Simulation summary

r2SCAN predicts that Na2Zr7N10(30-1) in C2/m, #12 has a surface energy of 1.22 J/m2.
r2SCAN predicts that alpha-Ta3Ge has a formation energy of -0.31 eV/atom.
HSE06 predicts that Be2TeSe in I-42d, #122 has a computed least direct gap of 2.93 eV.
r2SCAN gives ScFeRh2(211) in Fm-3m, #225 a work function of 3.71 eV.
HSE06 gives SnV4O12 in C2, #5 a computed band gap of 4.23 eV.
r2SCAN gives AgAuZn2 in Fm-3m, #225 a density of 11.66 g/cm³, an energy above competing phases of -5 meV/atom, a cohesive energy of 2.47 eV/atom and a states at Fermi level of 0.23 per eV per atom.
HSE06 gives CaAl2GeO6 in P-1, #2 a computed band gap of 5.70 eV.
r2SCAN predicts that SrY11Zn2S10 in C2/m, #12 has a formation energy of -1.97 eV/atom.
r2SCAN gives Mg6Pd5HfBr36(10-12) in P321, #150 a surface energy of 0.22 J/m2.
r2SCAN+rVV10 gives Ga5SbAs4(100) in I-4, #82 a surface energy of 0.93 J/m2.
r2SCAN predicts that In5Te(20-1) in Cm, #8 (remark: on the In side of (20−1), nearest to In) has an energy of CO2's fragments side by side in r2SCAN of 0.59 eV.
r2SCAN predicts that PtTi9O20 in I-4, #82 has a magnetic moment of 0.00 μB/atom.